DFT results

r²SCAN+rVV10 predicts that a C atom (bonded to 3 H and Al; one of 2 alike) of intact adsorbed AlMe2Cl on hydroxylated α-Al2O3(0001), with 15.3 bridging OH per nm² (coverage 0.73 per nm²) has an interatomic distance between bonded C and H atoms of 1.10 angstrom, an interatomic distance between bonded C and Al atoms of 1.97 angstrom and a height h above the top non-H atom of the adsorbate-free slab of 2.7 angstrom. r²SCAN+rVV10 gives a C atom (bonded to H and 2 C, and to 2 Ru of the surface; one of 2 alike) of intact adsorbed MgCp2 on bare RuAl(110) (coverage 1.00 per nm²) (remark: partly dissociated, with a bond stretched by over 18%; at best metastable, as a reacted form is lower) an interatomic distance between bonded C and H atoms of 1.17 angstrom, a bond length d(C-C) of 1.46 angstrom, a shortest adsorbate–surface C–Ru distance of 2.30 angstrom, a max. C-Ru bond length (adsorbate-substrate) of 2.44 angstrom and a height h above the top non-H atom of the adsorbate-free slab of 2.1 angstrom. r²SCAN+rVV10 gives a C atom (in a molecule with no bond to the surface; bonded to H, N and C; one of 2 alike) of intact adsorbed pyridine on α-cristobalite SiO2 (101) with a trimethylsiloxy grafting density of 2.4 nm⁻² and a surface OH density of 2.4 nm⁻² (coverage 0.61 per nm²) (remark: one of several forms of this termination) an interatomic distance between bonded C and H atoms of 1.08 angstrom, an interatomic distance between bonded C and N atoms of 1.33 angstrom, a bond length d(C-C) of 1.39 angstrom and a height h above the top non-H atom of the adsorbate-free slab of -1.3 angstrom. PBEsol at r²SCAN's lattice gives the hydrogen–carbon complex (H_{i}–C_{Si}) in diamond cubic Si (charge -1, C3v symmetry) a length of the C–H bond at the defect center in a supercell of 64 lattice sites with single-k-point sampling of 1.154 angstrom.